r2SCAN predicts that NbPt12Al3 (space group P4/mmm, tetragonal) has a ΔHf of -0.74 eV/atom.
r2SCAN+rVV10 predicts that Rb3AgNp2S6 (space group C2/m) has a magnitude of the Np spin magnetic moment with spin-orbit coupling of 2.78 Bohr magnetons.
r2SCAN+rVV10 predicts that Ag6TaNbTe8 (space group P-4m2) has a mean Bader charge on silver atoms of 0.04 e, a mean Bader charge on tantalum atoms of 1.40 e, a mean Bader charge on niobium atoms of 1.32 e and a mean Bader charge on tellurium atoms of -0.37 e.
r2SCAN gives Ca3AgGa3Sn2 (space group P-62m, hexagonal) an electric field gradient Vzz at Ga of -4.23 ×10²¹ V/m², a Ga-site field-gradient asymmetry parameter of 0.19, an abs(CQ) for Ga of 17.5 MHz, a highest nuclear quadrupole resonance frequency of gallium of 8.81 MHz, an electric field gradient Vzz at Sn of -24.0 ×10²¹ V/m² and a Sn-site field-gradient asymmetry parameter of 0.00.
r2SCAN+rVV10 predicts that La8P3NTe4 (space group R-3m, rhombohedral) has a N 2p electron count per atom (filled states) of 4.0, an occupied N 2p band centre relative to EF of -2.64 eV, a Te 5s electron count per atom (filled states) of 1.6, an occupied Te 5s band centre relative to EF of -11.65 eV, a Te 5p electron count per atom (filled states) of 4.4 and an occupied Te 5p band centre relative to EF of -3.33 eV.
r2SCAN gives ScPd9Bi2 (space group P4/mmm) an interband part of Im ε(ω) at a photon energy of 0.5 eV of 42, an interband part of Im ε(ω) at a photon energy of 0.75 eV of 58, an interband part of Im ε(ω) at a photon energy of 1 eV of 41, an interband part of Im ε(ω) at a photon energy of 1.25 eV of 34, an interband part of Im ε(ω) at a photon energy of 1.5 eV of 32 and an interband part of Im ε(ω) at a photon energy of 2 eV of 33.
r2SCAN predicts that ScZr2Ru3 (space group P4/mmm) has an elastic constant C11 of 349 GPa, an elastic constant C12 of 99.0 GPa, an elastic constant C13 of 93.8 GPa, an elastic constant C33 of 337 GPa, an elastic constant C44 of 65.8 GPa and an elastic constant C66 of 67.6 GPa.
r2SCAN gives Sr2AgAl7 (space group P-4m2) an interband part of Im ε(ω) at a photon energy of 0.5 eV of 31, an interband part of Im ε(ω) at a photon energy of 0.75 eV of 39, an interband part of Im ε(ω) at a photon energy of 1 eV of 27, an interband part of Im ε(ω) at a photon energy of 1.25 eV of 25, an interband part of Im ε(ω) at a photon energy of 1.5 eV of 25 and an interband part of Im ε(ω) at a photon energy of 2 eV of 28.
r2SCAN+U predicts that K2TlPu3O12 (space group R-3m, rhombohedral) has an average volume of potassium atoms by Bader partitioning of 23.1 Å3, an average volume of thallium atoms by Bader partitioning of 25.8 Å3, an average volume of plutonium atoms by Bader partitioning of 13.1 Å3 and an average volume of oxygen atoms by Bader partitioning of 16.3 Å3.
r2SCAN predicts that LaPd2Al4Si (space group P4/nmm) has a Fermi-level DOS projected onto La 5d orbitals (per eV per La atom) of 0.67, a Fermi-level DOS projected onto La 4f orbitals (per eV per La atom) of 0.096, a Fermi-level DOS projected onto Pd 4d orbitals (per eV per Pd atom) of 0.14, a Fermi-level DOS projected onto Al 3p orbitals (per eV per Al atom) of 0.34 and a Fermi-level DOS projected onto Si 3p orbitals (per eV per Si atom) of 0.26.
r2SCAN predicts that Y8IrAg2 (space group C2/m, monoclinic) has a Drude plasma frequency of 1.78 eV, a Fermi-surface rms average of vF of 2.25 ×10⁵ m/s, a figure of merit ρ0λ of 37.1 ×10⁻¹⁶ Ω m², a smallest intraband plasma frequency of 1.66 eV, a plasma frequency along the direction where it is highest of 1.92 eV and a ρλ product along the best axis of 32.9 ×10⁻¹⁶ Ω m².
r2SCAN gives Ca2MnSi2 (space group C2/m, monoclinic) a density of states at the Fermi energy of 0.29 per eV per atom.
r2SCAN predicts that Li4HfRuO6 (space group C2, monoclinic) has an electron effective mass along [010] of 2.3 m₀ and a me* along a of 3.2 m₀.
r2SCAN predicts that Ca3MgGa2 (space group P4/mmm) has a mean Bader charge on calcium atoms of 1.27 e, a mean Bader charge on magnesium atoms of -0.79 e and a mean Bader charge on gallium atoms of -1.51 e.
r2SCAN+rVV10 gives La3AuN (space group Cmcm, orthorhombic) a N 2p electron count per atom (filled states) of 3.9 and an occupied N 2p band centre relative to EF of -2.96 eV.
r2SCAN+U+rVV10 predicts that RbCaMn2I8 (space group P-3, trigonal) has a ρ × λ (worst axis) of 151 ×10⁻¹⁶ Ω m² and a current spin polarization of 100 %.
r2SCAN+rVV10 predicts that BaCoGa (space group P4/nmm, tetragonal) has a volume of 28.7 A^3/atom.
r2SCAN predicts that Ti2MoCo6Ni3 (space group R3m, rhombohedral) has a first-neighbor distance r(Co–Co) of 2.42 angstrom, a nearest-neighbour Mo–Co distance of 2.46 angstrom, a nearest-neighbour Ti–Co distance of 2.48 angstrom, a nearest-neighbour Co–Ni distance of 2.50 angstrom and a nearest-neighbour Ti–Ni distance of 2.53 angstrom.
r2SCAN gives BaMg3Ir (space group Pm-3m, cubic) a Fermi-level DOS projected onto Ba 5d orbitals (per eV per Ba atom) of 1.12 and a Fermi-level DOS projected onto Ir 5d orbitals (per eV per Ir atom) of 0.19.
r2SCAN gives Zr2TaFe (space group P4mm, tetragonal) a L* of 81, a redness (a*) of 1, a CIELAB yellow-blue coordinate b* of 4 and a colour coordinate C* (CIELAB) of 4.
r2SCAN+SOC gives Rb2SnF8 (space group C2/m, monoclinic) a bandgap (r2SCAN, SOC included) of 3.94 eV.
r2SCAN predicts that Sr2Rh3Sn4 (space group Fmmm, orthorhombic) has a Fermi-level DOS including spin-orbit effects of 0.45 per eV per atom.
r2SCAN predicts that LiN (space group Immm, orthorhombic) has a solar absorptance of an opaque sample of 45 %, a visible light transmission (VLT) through a 10 nm film of 53 %, a width of the hyperbolic region of 2.03 eV and an average interband ε₂ between 800 and 2500 nm of 9.5.
r2SCAN+rVV10 gives C20H18O2 (space group P-1, triclinic) a hole effective mass at 20° from the normal to the bc plane of 6.8 m₀, a hole effective mass at 7° from the b axis of 8.2 m₀ and a m* of holes at 16° from the normal to (001) of 24 m₀.